gas-phase reaction As(NHtBu)3 → As(NHtBu)2 + NHtBu by a collision-limit estimate on CCSD(T)//PBE0-D3(BJ) (remark: not checked against measurements) -> upper bound on log10(k∞/s⁻¹) at 200 °C -8.6, upper bound on log10(k∞/s⁻¹) at 300 °C -3.3, upper bound on log10(k∞/s⁻¹) at 400 °C 0.4
the gas-phase reaction ScCp2Et → ScCp2 + Et by a collision-limit estimate on ωB97M-V//PBE0-D3(BJ) (remark: not checked against measurements) -> upper bound on log10(k∞/s⁻¹) at 200 °C -6.5, upper bound on log10(k∞/s⁻¹) at 300 °C -1.9, upper bound on log10(k∞/s⁻¹) at 400 °C 1.4
gas-phase reaction Ru(allyl)2(cod) → Ru(allyl)(cod) + allyl, cod: 1,5-cyclooctadiene by a collision-limit estimate on ωB97M(2)//PBE0-D3(BJ) (remark: not checked against measurements; far from the other functionals) -> upper bound on log10(k∞/s⁻¹) at 200 °C -10.9, upper bound on log10(k∞/s⁻¹) at 300 °C -5.2, upper bound on log10(k∞/s⁻¹) at 400 °C -1.3
the gas-phase reaction BiH2(NMe2) → BiH2 + NMe2 by a collision-limit estimate on CCSD(T)//PBE0-D3(BJ) (remark: not checked against measurements) -> upper bound on log10(k∞/s⁻¹) at 200 °C -0.3, upper bound on log10(k∞/s⁻¹) at 300 °C 2.9, upper bound on log10(k∞/s⁻¹) at 400 °C 5.1
gas-phase reaction NbF5(py) → NbF5 + pyridine, py: pyridine by a collision-limit estimate on ωB97M-V//PBE0-D3(BJ) (remark: not checked against measurements) -> upper bound on log10(k∞/s⁻¹) at 200 °C 4.4, upper bound on log10(k∞/s⁻¹) at 300 °C 6.8, upper bound on log10(k∞/s⁻¹) at 400 °C 8.5
gas-phase reaction ZnH(OtBu) → Zn(OtBu) + H by a collision-limit estimate on ωB97M(2)//PBE0-D3(BJ) (remark: not checked against measurements) -> upper bound on log10(k∞/s⁻¹) at 200 °C -21.0, upper bound on log10(k∞/s⁻¹) at 300 °C -14.5, upper bound on log10(k∞/s⁻¹) at 400 °C -9.9
the gas-phase reaction Ca(OtBu)2 → Ca(OtBu) + OtBu by a collision-limit estimate on ωB97M(2)//PBE0-D3(BJ) (remark: not checked against measurements) -> upper bound on log10(k∞/s⁻¹) at 200 °C -26.0, upper bound on log10(k∞/s⁻¹) at 300 °C -18.2, upper bound on log10(k∞/s⁻¹) at 400 °C -12.8
gas-phase reaction Si(NH2)2(NMe2)2 → Si(NH2)2(NMe2) + NMe2 by a collision-limit estimate on CCSD(T)//PBE0-D3(BJ) (remark: not checked against measurements) -> upper bound on log10(k∞/s⁻¹) at 200 °C -25.1, upper bound on log10(k∞/s⁻¹) at 300 °C -17.1, upper bound on log10(k∞/s⁻¹) at 400 °C -11.4
the gas-phase reaction NbF4(OiPr) → NbF4 + OiPr by a collision-limit estimate on ωB97M(2)//PBE0-D3(BJ) (remark: not checked against measurements) -> upper bound on log10(k∞/s⁻¹) at 200 °C -25.2, upper bound on log10(k∞/s⁻¹) at 300 °C -17.4, upper bound on log10(k∞/s⁻¹) at 400 °C -12.0
gas-phase reaction CoI(CO)4 → Co(CO)4 + I by a collision-limit estimate on PBE0-D3(BJ) (remark: not checked against measurements) -> upper bound on log10(k∞/s⁻¹) at 200 °C 0.6, upper bound on log10(k∞/s⁻¹) at 300 °C 3.5, upper bound on log10(k∞/s⁻¹) at 400 °C 5.5
gas-phase reaction [La(NHtBu)3]2 → 2 La(NHtBu)3 by a collision-limit estimate on PBE0-D3(BJ) (remark: not checked against measurements) -> upper bound on log10(k∞/s⁻¹) at 200 °C -3.7, upper bound on log10(k∞/s⁻¹) at 300 °C 0.5, upper bound on log10(k∞/s⁻¹) at 400 °C 3.4
gas-phase reaction CrO3 → CrO2 + O by a collision-limit estimate on PBE0-D3(BJ) (remark: not checked against measurements) -> upper bound on log10(k∞/s⁻¹) at 200 °C -24.5, upper bound on log10(k∞/s⁻¹) at 300 °C -17.1, upper bound on log10(k∞/s⁻¹) at 400 °C -11.9
gas-phase reaction YCl2(NEt2) → YCl2 + NEt2 by a collision-limit estimate on ωB97M-V//PBE0-D3(BJ) (remark: not checked against measurements) -> upper bound on log10(k∞/s⁻¹) at 200 °C -22.0, upper bound on log10(k∞/s⁻¹) at 300 °C -14.8, upper bound on log10(k∞/s⁻¹) at 400 °C -9.7
gas-phase reaction W(CO)5(SMe2) → W(CO)5 + Me2S by a collision-limit estimate on r2SCAN-D4//PBE0-D3(BJ) (remark: not checked against measurements) -> upper bound on log10(k∞/s⁻¹) at 200 °C 1.5, upper bound on log10(k∞/s⁻¹) at 300 °C 4.5, upper bound on log10(k∞/s⁻¹) at 400 °C 6.6
gas-phase reaction MnBr(CO)5 → MnBr(CO)4 + CO by a collision-limit estimate on ωB97M-V//PBE0-D3(BJ) (remark: not checked against measurements) -> upper bound on log10(k∞/s⁻¹) at 200 °C 6.3, upper bound on log10(k∞/s⁻¹) at 300 °C 8.4, upper bound on log10(k∞/s⁻¹) at 400 °C 9.9
the gas-phase reaction Al(iPrCp)3 → Al(iPrCp)2 + iPrCp by a collision-limit estimate on PBE0-D3(BJ) (remark: not checked against measurements) -> upper bound on log10(k∞/s⁻¹) at 200 °C -7.4, upper bound on log10(k∞/s⁻¹) at 300 °C -2.3, upper bound on log10(k∞/s⁻¹) at 400 °C 1.3
gas-phase reaction Cr(CO)5(PEt3) → Cr(CO)5 + PEt3 by a collision-limit estimate on ωB97M-V//PBE0-D3(BJ) (remark: not checked against measurements) -> upper bound on log10(k∞/s⁻¹) at 200 °C -2.2, upper bound on log10(k∞/s⁻¹) at 300 °C 1.7, upper bound on log10(k∞/s⁻¹) at 400 °C 4.4
gas-phase reaction Sc(nPr)Cl2 → ScCl2 + nPr by a collision-limit estimate on CCSD(T)//PBE0-D3(BJ) (remark: not checked against measurements) -> upper bound on log10(k∞/s⁻¹) at 200 °C -13.5, upper bound on log10(k∞/s⁻¹) at 300 °C -7.7, upper bound on log10(k∞/s⁻¹) at 400 °C -3.7
gas-phase reaction Hf(OMe)4(SMe2) → Hf(OMe)4 + Me2S by a collision-limit estimate on ωB97M(2)//PBE0-D3(BJ) (remark: not checked against measurements) -> upper bound on log10(k∞/s⁻¹) at 200 °C 12.8
gas-phase reaction SiMe3(CH2Ph) → SiMe3 + CH2Ph by a collision-limit estimate on ωB97M(2)//PBE0-D3(BJ) (remark: not checked against measurements) -> upper bound on log10(k∞/s⁻¹) at 200 °C -18.4, upper bound on log10(k∞/s⁻¹) at 300 °C -11.7, upper bound on log10(k∞/s⁻¹) at 400 °C -7.0
gas-phase reaction HfCp2(NH2)2 → HfCp2(NH2) + NH2 by a collision-limit estimate on CCSD(T)//PBE0-D3(BJ) (remark: not checked against measurements) -> upper bound on log10(k∞/s⁻¹) at 200 °C -21.9, upper bound on log10(k∞/s⁻¹) at 300 °C -15.0, upper bound on log10(k∞/s⁻¹) at 400 °C -10.1
gas-phase reaction CF4 → CF3 + F by a collision-limit estimate on r2SCAN-D4//PBE0-D3(BJ) (remark: not checked against measurements) -> upper bound on log10(k∞/s⁻¹) at 200 °C -39.5, upper bound on log10(k∞/s⁻¹) at 300 °C -29.4, upper bound on log10(k∞/s⁻¹) at 400 °C -22.3
the gas-phase reaction WCp(CO)2(NO) → WCp(CO)(NO) + CO by a collision-limit estimate on ωB97M-V//PBE0-D3(BJ) (remark: not checked against measurements; a ground state's spin is unsure) -> upper bound on log10(k∞/s⁻¹) at 200 °C -8.5, upper bound on log10(k∞/s⁻¹) at 300 °C -3.8, upper bound on log10(k∞/s⁻¹) at 400 °C -0.6
gas-phase reaction Li(OAc) → Li + OAc by a collision-limit estimate on ωB97M-V//PBE0-D3(BJ) (remark: not checked against measurements) -> upper bound on log10(k∞/s⁻¹) at 200 °C -40.1, upper bound on log10(k∞/s⁻¹) at 300 °C -30.2, upper bound on log10(k∞/s⁻¹) at 400 °C -23.2
gas-phase reaction ZnMe(NCO) → ZnMe + NCO by a collision-limit estimate on ωB97M(2)//PBE0-D3(BJ) (remark: not checked against measurements) -> upper bound on log10(k∞/s⁻¹) at 200 °C -32.5, upper bound on log10(k∞/s⁻¹) at 300 °C -23.7, upper bound on log10(k∞/s⁻¹) at 400 °C -17.5
gas-phase reaction Ga(dmamp) → Ga + dmamp, dmamp: 1-dimethylamino-2-methyl-2-propoxo by a collision-limit estimate on ωB97M-V//PBE0-D3(BJ) (remark: not checked against measurements) -> upper bound on log10(k∞/s⁻¹) at 200 °C -29.7, upper bound on log10(k∞/s⁻¹) at 300 °C -21.5, upper bound on log10(k∞/s⁻¹) at 400 °C -15.7
gas-phase reaction [GeH2]2 → 2 GeH2 by a collision-limit estimate on ωB97M-V//PBE0-D3(BJ) (remark: not checked against measurements; unsure, as CCSD(T) disagrees) -> upper bound on log10(k∞/s⁻¹) at 200 °C -0.1, upper bound on log10(k∞/s⁻¹) at 300 °C 2.8, upper bound on log10(k∞/s⁻¹) at 400 °C 4.9
gas-phase reaction TeH(OEt) → TeH + OEt by a collision-limit estimate on CCSD(T)//PBE0-D3(BJ) (remark: not checked against measurements; spin-orbit coupling is treated only roughly) -> upper bound on log10(k∞/s⁻¹) at 200 °C -4.9, upper bound on log10(k∞/s⁻¹) at 300 °C -1.0, upper bound on log10(k∞/s⁻¹) at 400 °C 1.8
gas-phase reaction W(CO)5(SMe2) → W(CO)4(SMe2) + CO by a collision-limit estimate on CCSD(T)//PBE0-D3(BJ) (remark: not checked against measurements) -> upper bound on log10(k∞/s⁻¹) at 200 °C -0.4, upper bound on log10(k∞/s⁻¹) at 300 °C 2.8, upper bound on log10(k∞/s⁻¹) at 400 °C 5.1
gas-phase reaction SeMe(OMe) → SeMe + OMe by a collision-limit estimate on PBE0-D3(BJ) (remark: not checked against measurements) -> upper bound on log10(k∞/s⁻¹) at 200 °C -5.0, upper bound on log10(k∞/s⁻¹) at 300 °C -1.0, upper bound on log10(k∞/s⁻¹) at 400 °C 1.8
the gas-phase reaction Hf(NMe2)3(NEtMe) → Hf(NMe2)3 + NEtMe by a collision-limit estimate on r2SCAN-D4//PBE0-D3(BJ) (remark: not checked against measurements) -> upper bound on log10(k∞/s⁻¹) at 200 °C -20.1, upper bound on log10(k∞/s⁻¹) at 300 °C -13.2, upper bound on log10(k∞/s⁻¹) at 400 °C -8.3
gas-phase reaction AuMe3(py) → AuMe3 + pyridine, py: pyridine by a collision-limit estimate on CCSD(T)//PBE0-D3(BJ) (remark: not checked against measurements) -> upper bound on log10(k∞/s⁻¹) at 200 °C 5.4, upper bound on log10(k∞/s⁻¹) at 300 °C 7.8, upper bound on log10(k∞/s⁻¹) at 400 °C 9.5